First-principles data

r²SCAN+rVV10 with spin–orbit coupling predicts that C on S's site beside a vacancy of S in the same plane in free-standing monolayer 2H-MoS2 (remark: such values missed their lab check) has a donor level (+1/0) above E$_v$ of -0.24 eV, a donor level (+1/0) below E$_c$ of 1.97 eV, a (+1/0) transition level referenced to vacuum of -6.37 eV, an acceptor level (0/−1) above E$_v$ of 1.07 eV, an acceptor level (0/−1) below E$_c$ of 0.66 eV and a (0/-1) transition level referenced to vacuum of -5.05 eV.
r²SCAN with HSE06 band edges gives $\mathrm{P_{O}}$ in alpha-quartz SiO$_2$ (remark: an unsure finite-size correction; a charge may not be stable; the host's gap may be too narrow; this method missed its lab check) a double donor level (+2/+1) above E$_v$ of 1.98 eV and a double donor level (+2/+1) below E$_c$ of 5.82 eV.
G₀W₀@r²SCAN + r²SCAN relaxation energies gives $\mathrm{C_{Hf}}$ in m-HfO$_2$ (remark: the host's gap may be too narrow; the carriers probably lie mostly on the host's atoms; not converged with the cell's size; not checked against measurements) a transition level (0/−2) above E$_v$ of 4.46 eV.
r²SCAN with HSE06 band edges predicts that $\mathrm{P_{F}}$ in rutile MgF$_2$ in P4$_2$/mnm, tetragonal (remark: the host's gap may be too narrow) has a donor level (+1/0) above E$_v$ of 4.99 eV, a donor level (+1/0) below E$_c$ of 4.48 eV, an acceptor level (0/−1) above E$_v$ of 6.68 eV, an acceptor level (0/−1) below E$_c$ of 2.78 eV, a double acceptor level (−1/−2) above E$_v$ of 7.85 eV and a double acceptor level (−1/−2) below E$_c$ of 1.62 eV.
r²SCAN with HSE06 band edges + a polaron self-interaction correction predicts that Ba on Mg's site in MgAl2O4 spinel in Fd-3m (remark: the host's gap may be too narrow) has a donor level (+1/0) above E$_v$ of 1.57 eV and a donor level (+1/0) below E$_c$ of 5.61 eV.
r²SCAN with HSE06 band edges gives Sb on Si's site in FeSi-type RuSi in P213 (remark: an unsure finite-size correction; a level near a band edge may be too shallow; spin-orbit coupling matters here, and is left out; may be too deep; only probably shallow; this method missed its lab check) a donor level (+1/0) above E$_v$ of 0.64 eV and a donor level (+1/0) below E$_c$ of 0.10 eV.
HSE06 predicts that $\mathrm{C_{La}}$ in hexagonal La$_2$O$_3$ in P-3m1, trigonal (remark: r2SCAN misplaces the host's 4f levels; the host's gap may be too narrow; this method missed its lab check) has a transition level (+1/−1) above E$_v$ of 4.00 eV and a transition level (+1/−1) below E$_c$ of 1.28 eV.
HSE06 gives Mn on Zn's site in wurtzite ZnO in P63mc (net spin 3 μB at charge +2 and 4 μB at charge +1) a double donor level (+2/+1) above E$_v$ of 0.18 eV and a double donor level (+2/+1) below E$_c$ of 2.36 eV.
DD-RSH-CAM predicts that $\mathrm{W_{Zn}}$ in ZnTe (remark: spin-orbit coupling matters here, and is left out; less sure for a partly filled d or f shell) has a double donor level (+2/+1) above E$_v$ of 0.60 eV, a double donor level (+2/+1) below E$_c$ of 2.21 eV, a donor level (+1/0) above E$_v$ of 1.26 eV, a donor level (+1/0) below E$_c$ of 1.55 eV, an acceptor level (0/−1) above E$_v$ of 2.07 eV and an acceptor level (0/−1) below E$_c$ of 0.73 eV.
G₀W₀@r²SCAN + r²SCAN relaxation energies predicts that $\mathrm{O_{N}}$ in β-Si$_3$N$_4$ (2c site, 3-fold coordinated by silicon, average site–Si distance 1.73 Å) (remark: the host's gap may be too narrow; not converged with the cell's size; not checked against measurements) has a transition level (+1/−1) above E$_v$ of 4.37 eV.
r²SCAN with HSE06 band edges gives $\mathrm{N_{Si}}$ in hexagonal MoSi$_2$ (remark: an unsure finite-size correction; a charge may not be stable; a less sure level; this method missed its lab check) a transition level (−1/−5) above E$_v$ of 0.25 eV and a transition level (−1/−5) below E$_c$ of 0.29 eV.
rev-vdW-DF2 gives an adatom of Zr on free-standing monolayer 1T-ZrSe2 (remark: such values missed their lab check) a double acceptor level (−1/−2) above E$_v$ of 0.71 eV, a double acceptor level (−1/−2) below E$_c$ of -0.25 eV and a (-1/-2) transition level referenced to vacuum of -5.05 eV.
PBEsol on r²SCAN geometries gives Cu interstitial in a-Si$_3$N$_4$ (average of the lowest-energy sites of the cells) (remark: not checked against measurements; a learned potential made the glass; the guest binds to a flaw of the glass in some cells; a charge between them is left out, as it didn't stay on the guest) a transition level (+1/−1) above E$_v$ of 1.73 eV.
r²SCAN+rVV10 with HSE06 band edges predicts that $\mathrm{Rh_{In}}$ in InP (remark: less sure for a partly filled d or f shell) has a donor level (+1/0) above E$_v$ of 0.66 eV, a donor level (+1/0) below E$_c$ of 0.75 eV, an acceptor level (0/−1) above E$_v$ of 0.94 eV and an acceptor level (0/−1) below E$_c$ of 0.47 eV. Experimentally, InP (F-43m) has a defect level above the valence band of 0.73 eV (for Rh, single acceptor, substitutional on cation site, hole trap, approximate, deep level transient spectroscopy).
r²SCAN+rVV10 gives Cl_ad on free-standing ML 2H-WS$_2$ (remark: such values missed their lab check) a donor level (+1/0) above E$_v$ of 0.04 eV, a donor level (+1/0) below E$_c$ of 1.93 eV, a (+1/0) transition level referenced to vacuum of -5.91 eV, an acceptor level (0/−1) above E$_v$ of 1.11 eV, an acceptor level (0/−1) below E$_c$ of 0.86 eV and a (0/-1) transition level referenced to vacuum of -4.84 eV.
HSE06 predicts that the $\mathrm{Fe_{i}}$–$\mathrm{H_{i}}$ complex in Si (net magnetization 2 μB (q = +1), 3 μB (q = 0), metastable geometry for q = 0) has a donor level (+1/0) above E$_v$ of 0.70 eV and a donor level (+1/0) below E$_c$ of 0.44 eV.